Simulation summary

Within r2SCAN meta-GGA, CrPd4PtP (P4/mmm) is found to have a N_3d(EF) of Cr in states/(eV·Cr atom) of 1.10, a N_4d(EF) of Pd in states/(eV·Pd atom) of 0.21, a N_5d(EF) of Pt in states/(eV·Pt atom) of 0.34 and a N_3p(EF) of P in states/(eV·P atom) of 0.23.